Q: What does r2SCAN give for an ordered alloy with Si on 1 of 16 Ge sites in Ge [Fd-3m] (neutral Ge15Si cell of symmetry F-43m) (remark: good to about 1 Å³)?
A: The ΔV per Si atom vs. the undoped host is -3.4 Å^3.